DFT results

[ωB97M-V/SMD//B3LYP-D4] saddle point for cleavage of the Ta-O bond of the TaO(OH)2-OTaO(OH)2 model cluster of Ta2O5 by H2O, in aqueous solution, no further explicit waters, etchant at 1 mol/L, hydrolysis; at this point: Ta-O breaks: bond order (Wiberg) of the Ta–O linkage to the departing fragment = 0.05, IAO-derived charge of the tantalum center = 1.99 e, intrinsic atomic orbital (IAO) charge of the departing oxygen = -0.79 e
[ωB97M-V/SMD//B3LYP-D4] third intermediate along the aqueous HF2⁻ etching pathway of Ta2O5, modeled as Ta-O bond cleavage in the TaO(OH)2-OTaO(OH)2 cluster, 4 further explicit waters, etchant at 1 mol/L, a path on which the metal first binds the new group; at this point: with the bond whole and a new group other than water on the metal: bond order (Wiberg) of the Ta–O linkage to the departing fragment = 0.51, IAO-derived charge of the tantalum center = 2.05 e, intrinsic atomic orbital (IAO) charge of the departing oxygen = -0.83 e
[ωB97M-V/SMD//B3LYP-D4] the first transition state in the aqueous cleavage of the Ta-O bond of TaO(OH)2-OTaO(OH)2 (a cluster model of Ta2O5) by oxalic acid, 3 further explicit waters, etchant at 1 mol/L, a path on which the metal first binds the new group; at this point: Ta-O forms: bond order (Wiberg) of the Ta–O linkage to the departing fragment = 0.89, IAO-derived charge of the tantalum center = 2.06 e, intrinsic atomic orbital (IAO) charge of the departing oxygen = -0.79 e, Wiberg bond index of the forming Ta–O bond = 0.05